Computed values

compound & symmetry & system & functional & remark & ΔEf [eV per atom] & expt. \\
\hline
tetragonal Pb3S2Se & I4/mmm & - & MACE-MPA-0 (machine-learned potential) & - & -0.55 & - \\
W2Mo2Se3STe4 & - & freestanding sheet & DFT (PBEsol) & doubtful: it includes the strain energy of another functional's geometry & -0.41 & - \\
monoclinic InAlO3 & Cm & - & DFT (PBEsol) & - & -2.25 & - \\
tetragonal CrB & - & - & DFT (PBEsol) & - & -0.59 & CrB (Cmcm): formation enthalpy -75.31 kJ/mol (298 K) \\
ZrSi3O8 & Fmm2 & - & DFT (PBE) & - & -2.90 & - \\
orthorhombic CsKBa4As2Br4 & Imm2 & - & PET-OMat-S (machine-learned potential) & - & -1.65 & - \\
theta-CuGa2 & P4/mmm & - & rSCAN & doubtful: it includes the strain energy of another functional's geometry & -0.08 & - \\
hexagonal MoO3 & P6/mmm & - & DFT (PBE) & - & -1.85 & MoO3 (orthorhombic, Pnma): formation enthalpy -745.17 kJ/mol, or -1.9308 eV/atom (298.15 K, combustion calorimetry) \\
trigonal WSSe & P-3m1 & - & PBE+D3(BJ) & - & -0.74 & - \\
cubic Na3SbSe4 & - & - & DFT (PBEsol) & - & -0.70 & - \\
tetragonal Be6MnFeCo2Zn6 & I-42m & - & SevenNet-l3i5 (machine-learned potential) & - & -0.05 & - \\
Ni2SiGe & Pmc21 & - & r2SCAN+rVV10 & doubtful: it includes the strain energy of another functional's geometry & -0.37 & - \\
monoclinic WMoS2Te2 & Cm & freestanding sheet, 1L & PET-OMAD-S+D3(BJ) (machine-learned potential) & - & -0.40 & - \\
rhombohedral MgPbSSe & R3m & - & DFT (PBE) & - & -0.89 & - \\
TaNbN2 & Imm2 & - & DFT (PBEsol) & - & -1.37 & - \\
CaF2-type NiSi2 & - & - & DFT (PBE) & doubtful: it includes the strain energy of another functional's geometry & -0.34 & formation enthalpy -94.2 kJ/mol (298 K) \\
D019 MgCd3 & P63/mmc & - & DFT (PBE) & - & -0.07 & formation enthalpy -20.8 kJ/mol for MgCd3, or -0.0538 eV/atom (298 K) \\
orthorhombic OsB2 & - & - & r2SCAN+rVV10 & doubtful: it includes the strain energy of another functional's geometry & -0.22 & - \\
monoclinic Bi2Sb4Se2Te7 & C2/m & freestanding sheet, 1L & PET-OMat-S+D3(BJ) (machine-learned potential) & - & -0.13 & - \\
Sr4AlIn3Sn4 & P3m1 & - & LAK & doubtful: it includes the strain energy of another functional's geometry & -0.48 & - \\
monoclinic HfTi2SiO8 & Pm & - & DFT (r2SCAN) & - & -3.23 & - \\
cubic Rb2ScTlCl6 & Fm-3m & - & DFT (PBE) & doubtful: it includes the strain energy of another functional's geometry & -1.87 & - \\
zinc-blende SiGe & F-43m & - & DFT (LDA) & doubtful: it includes the strain energy of another functional's geometry & 0.05 & - \\
monoclinic NaY2ScS4 & C2/m & - & DFT (r2SCAN) & doubtful: it includes the strain energy of another functional's geometry & -2.18 & - \\
orthorhombic HfTiN2Cl2 & Pmm2 & freestanding sheet, 1L & PBE+D3(BJ) & - & -1.72 & - \\
Ga4SeS5 & P1 & - & PBE+D4 & doubtful: it includes the strain energy of another functional's geometry & -0.77 & - \\
Cd2ZnTe3 & P3m1 & - & AM05 & doubtful: it includes the strain energy of another functional's geometry & -0.30 & - \\
monoclinic Cd2SbPS6 & Cm & freestanding sheet, 1L & PBE+D3(BJ) & - & -0.30 & - \\
trigonal Ga2PAs & P3m1 & - & PBE+D3(BJ) & doubtful: it includes the strain energy of another functional's geometry & -0.34 & - \\
trigonal Ag9Ga2Sn & P-3m1 & - & optB86b-vdW & doubtful: it includes the strain energy of another functional's geometry & -0.01 & - \\
triclinic In8AlGaP6As4 & P1 & - & AM05 & doubtful: it includes the strain energy of another functional's geometry & -0.23 & - \\
HfW2TiO8 & Cmmm & - & DFT (PBE) & doubtful: it includes the strain energy of another functional's geometry & -2.57 & - \\